DFT results

At the r2SCAN+rVV10 level, InSbTe3 (R3m) shows an energy of the next band above the CBM at the same k-point, relative to the CBM of 1.93 eV, a minimum energy spacing between the highest and second-highest valence bands near the band edge of 0.62 eV, a smallest principal effective mass of holes of 0.37 mₑ, a maximum eigenvalue of the hole effective-mass tensor of 0.43 mₑ, a magnitude of the exchange splitting of the valence band edge of 0.00 eV and an energy separation between the highest and second-highest valence bands at the VBM k-point of 0.75 eV.
At the r2SCAN+rVV10 level, Cd2TeS (P-4m2) shows an energy of the next band above the CBM at the same k-point, relative to the CBM of 2.42 eV, a minimum energy spacing between the highest and second-highest valence bands near the band edge of 0.00 eV, a smallest principal effective mass of holes of 0.47 mₑ, a maximum eigenvalue of the hole effective-mass tensor of 0.92 mₑ, a magnitude of the exchange splitting of the valence band edge of 0.00 eV and an energy separation between the highest and second-highest valence bands at the VBM k-point of 0.00 eV.
At the r²SCAN level, lutetium sesquioxide (Ia-3) shows an energy of the next band above the CBM at the same k-point, relative to the CBM of 0.99 eV, a minimum energy spacing between the highest and second-highest valence bands near the band edge of 0.00 eV, a smallest principal effective mass of holes of 3.72 mₑ, a maximum eigenvalue of the hole effective-mass tensor of 3.72 mₑ, a magnitude of the exchange splitting of the valence band edge of 0.00 eV and an energy separation between the highest and second-highest valence bands at the VBM k-point of 0.00 eV.
According to r²SCAN, Ho2Sn2O7 (Fd-3m) has an energy of the next band above the CBM at the same k-point, relative to the CBM of 1.85 eV, a minimum energy spacing between the highest and second-highest valence bands near the band edge of 0.00 eV, a smallest principal effective mass of holes of 1.83 mₑ, a maximum eigenvalue of the hole effective-mass tensor of 1.83 mₑ, a magnitude of the exchange splitting of the valence band edge of 0.00 eV and an energy separation between the highest and second-highest valence bands at the VBM k-point of 0.00 eV.
At the r²SCAN level, AlRbSi3O8 (P-1) shows an energy of the next band above the CBM at the same k-point, relative to the CBM of 2.57 eV, a minimum energy spacing between the highest and second-highest valence bands near the band edge of 0.08 eV, a smallest principal effective mass of holes of 3.44 mₑ, a magnitude of the exchange splitting of the valence band edge of 0.00 eV and an energy separation between the highest and second-highest valence bands at the VBM k-point of 0.15 eV.
At the r²SCAN level, Al2Ge2O7 (C2/c) shows an energy of the next band above the CBM at the same k-point, relative to the CBM of 2.12 eV, a minimum energy spacing between the highest and second-highest valence bands near the band edge of 0.00 eV, a smallest principal effective mass of holes of 3.58 mₑ, a maximum eigenvalue of the hole effective-mass tensor of 12.03 mₑ, a magnitude of the exchange splitting of the valence band edge of 0.00 eV and an energy separation between the highest and second-highest valence bands at the VBM k-point of 0.16 eV.
According to r2SCAN+rVV10, cinnabar (mercury(II) sulfide) has an energy of the next band above the CBM at the same k-point, relative to the CBM of 2.03 eV, a minimum energy spacing between the highest and second-highest valence bands near the band edge of 0.00 eV, a smallest principal effective mass of holes of 1.39 mₑ, a maximum eigenvalue of the hole effective-mass tensor of 2.99 mₑ, a magnitude of the exchange splitting of the valence band edge of 0.00 eV and an energy separation between the highest and second-highest valence bands at the VBM k-point of 0.27 eV.
At the r²SCAN level, GaLuO3 (P63cm) shows an energy of the next band above the CBM at the same k-point, relative to the CBM of 1.30 eV, a minimum energy spacing between the highest and second-highest valence bands near the band edge of 0.00 eV, a smallest principal effective mass of holes of 3.96 mₑ, a maximum eigenvalue of the hole effective-mass tensor of 7.51 mₑ, a magnitude of the exchange splitting of the valence band edge of 0.00 eV and an energy separation between the highest and second-highest valence bands at the VBM k-point of 0.04 eV.
According to r2SCAN+rVV10, Cd2TeSe (P-4m2) has an energy of the next band above the CBM at the same k-point, relative to the CBM of 2.25 eV, a minimum energy spacing between the highest and second-highest valence bands near the band edge of 0.00 eV, a smallest principal effective mass of holes of 0.55 mₑ, a maximum eigenvalue of the hole effective-mass tensor of 0.70 mₑ, a magnitude of the exchange splitting of the valence band edge of 0.00 eV and an energy separation between the highest and second-highest valence bands at the VBM k-point of 0.00 eV.
According to r²SCAN, YWN3 (C2/c) has an energy of the next band above the CBM at the same k-point, relative to the CBM of 0.14 eV, a minimum energy spacing between the highest and second-highest valence bands near the band edge of 0.10 eV, a smallest principal effective mass of holes of 0.57 mₑ, a maximum eigenvalue of the hole effective-mass tensor of 2.84 mₑ, a magnitude of the exchange splitting of the valence band edge of 0.00 eV and an energy separation between the highest and second-highest valence bands at the VBM k-point of 0.29 eV.
According to r²SCAN, praseodymium stannate pyrochlore has an energy of the next band above the CBM at the same k-point, relative to the CBM of 1.66 eV, a minimum energy spacing between the highest and second-highest valence bands near the band edge of 0.00 eV, a smallest principal effective mass of holes of 2.01 mₑ, a maximum eigenvalue of the hole effective-mass tensor of 2.01 mₑ, a magnitude of the exchange splitting of the valence band edge of 0.00 eV and an energy separation between the highest and second-highest valence bands at the VBM k-point of 0.00 eV.
According to r2SCAN+rVV10, MoYB4 (Pbam) has an energy of the next band above the CBM at the same k-point, relative to the CBM of 0.35 eV, a minimum energy spacing between the highest and second-highest valence bands near the band edge of 0.00 eV, a smallest principal effective mass of holes of 0.22 mₑ, a maximum eigenvalue of the hole effective-mass tensor of 2.31 mₑ, a magnitude of the exchange splitting of the valence band edge of 0.00 eV and an energy separation between the highest and second-highest valence bands at the VBM k-point of 0.34 eV.